Simulation summary

MS0 run on TiPt4Se5Te5 [P3m1], S substituting for Te (site 2 of 5), 1 in 15 (remark: doubtful: it includes the strain energy of another functional's geometry) finished: substitution energy E_sub = 0.1 eV
vdW-DF2 run on Sc5SiSe4S [C2/m] finished: calculated band-gap energy = 0.0 eV
optB88-vdW run on TiIrAu [C2/m], (1 0 0)-oriented surface, 13.1 Å thick film finished: DOS near EF (about ±0.2 eV) = 0.889 states/eV per atom
PBEsol run on FePd2Au [P4/mmm], (110) surface, 7.8 Å film finished: net spin moment = 0.9 μB/atom
r²SCAN+rVV10 run on antiperovskite Ni3InN, P atom occupying a N lattice site, with 25% phosphorus finished: DOS near EF (about ±0.4 eV) = 0.411 states/eV per atom
r2SCAN run on Y4AsP2 [P21/m], Zr atom occupying an Y lattice site (next to 4 P), 1-in-16 replacement finished: DOS near EF (about ±0.4 eV) = 0.544 states/eV per atom
r²SCAN-L run on Cs2Ag2HfSe4 [C222], neutral Hf-site vacancy, 36-atom supercell finished: net magnetic moment of the simulation cell (spin only) = 2 μ_B, highest spin magnetic moment among all atomic sites = 0.224 μ_B
r²SCAN+D3(BJ) run on Cu2CdSiS2Se2 [Fmm2], I atom occupying a Se lattice site, 1-in-8 replacement (remark: doubtful: it includes the strain energy of another functional's geometry) finished: substitution energy E_sub = 2.0 eV
r2SCAN run on KAuI4O12 [P1] finished: length of lattice vector a = 5.745 Å, lattice parameter b = 7.256 Å, lattice constant c = 8.152 Å
r2SCAN run on BaPtMnGa [Cm] finished: length of lattice vector a = 7.741 Å, lattice parameter b = 4.469 Å, lattice constant c = 6.309 Å, density = 7.618 g cm⁻³, mean NN distance = 2.740 Å, average nearest-neighbor distance around Pt (CN = 6) = 2.629 Å
mBEEF run on FrTl2Cl3 [I4/mmm], (1 0 0)-oriented surface, 7.0 Å thick film finished: calculated Eg (direct) = 3.161 eV
PBEsol run on Ta2Cr2MoFe [C2/m] finished: DOS near EF (about ±0.4 eV) = 1.189 states/eV per atom, spin polarization near EF = 8.36 %, highest spin magnetic moment among all atomic sites = 1.190 μ_B, excess enthalpy over a mechanical mixture of R-3m Ta2Cr3Fe and R-3m Ta2Mo3Fe = 17.34 meV atom⁻¹
PBEsol+DMFT run on Mn2ZnGa [P4/mmm], In atom occupying a Ga lattice site, 1-in-8 replacement finished: largest persistent d-electron local moment in the paramagnet = 3.124 μ_B, largest instantaneous d-electron local moment = 3.361 μ_B
HSE06 run on Nb3WS8 [Cm] finished: DOS near EF (about ±0.4 eV) = 0.474 states/eV per atom
HSEsol run on Hf3Sb [P1] finished: DOS near EF (about ±0.4 eV) = 0.469 states/eV per atom
PBEsol run on D03 Fe3Al, Re atom occupying a Fe lattice site (next to 8 Fe), 1-in-24 replacement (remark: doubtful) finished: net magnetic moment of the simulation cell (spin only) = 37.82 μ_B
r2SCAN run on Cd4SSeTe2 [Amm2], neutral Cd-on-Te antisite, 32-atom cell finished: average outward displacement of the defect's nearest neighbors = -0.030 Å, largest displacement magnitude among host-lattice atoms = 0.819 Å
HSE06 run on Ag4CuIn [P3m1], (11-20) surface, 7.3 Å film (remark: doubtful: it includes the strain energy of another functional's geometry) finished: γ_surf = 0.7 J/m2
HSE06 run on CdZnGeO4 [Cm], neutral Cd-site vacancy (5-fold site), 28-atom supercell, elemental reference states (remark: doubtful: it includes the strain energy of another functional's geometry) finished: formation energy E_f = 5.3 eV
HSE12s run on Hf4GaSnN2 [P-6m2], (11-20)-oriented surface, 6.4 Å thick film (remark: doubtful: it includes the strain energy of another functional's geometry) finished: γ_surf = 1.8 J/m2
r2SCAN run on Pt2GeSi [Pmc21], neutral Pt-site vacancy (site 3 of 4), 32-atom supercell finished: average outward displacement of the defect's nearest neighbors = -0.102 Å, largest displacement magnitude among host-lattice atoms = 0.406 Å
PBEsol run on BaBr2F8 [I-4], neutral Ba-site vacancy (8-fold site), 44-atom supercell finished: net magnetic moment of the simulation cell (spin only) = 2 μ_B, highest spin magnetic moment among all atomic sites = 0.073 μ_B
PBEsol run on CsCo2S2 [I4/mmm], (100) surface, 3.7 Å film finished: E_vac − EF = 4.2 eV
PBEsol run on YPd5Sn [P4/mmm] finished: DOS near EF (about ±0.4 eV) = 0.220 states/eV per atom